amorphous indium gallium oxide with an atomic In:Ga ratio of 3:1, O atom (bonded to 4 In; 2.99 Å from the defect) at an O vacancy (charge 0; the missing O was bonded to 3 In; nearest metals In at 1.7 Å, In at 2.0 Å, In at 2.1 Å, In at 3.7 Å and In at 3.7 Å) by LAK on r²SCAN geometries (remark: such values missed their lab check; a learned potential made the glass; the structure isn't a minimum in HSE06; it may ionize in a larger cell) → oxygen-17 quadrupolar coupling C_Q 2.89 MHz
amorphous Ga2O3, O atom (bonded to 3 Ga; 3.46 Å from the defect) at interstitial H (charge -1; as a hydroxyl; nearest metals Ga at 2.5 Å, Ga at 2.5 Å, Ga at 2.8 Å, Ga at 3.0 Å and Ga at 3.0 Å) by r2SCAN (remark: such values missed their lab check; a learned potential made the glass; metals trap two of the electrons, and in HSE06 such forms are almost never as stable as charge +1; includes a lasting rearrangement of the glass) → oxygen-17 quadrupolar coupling C_Q 5.37 MHz, asymmetry parameter η of the electric field gradient tensor 0.44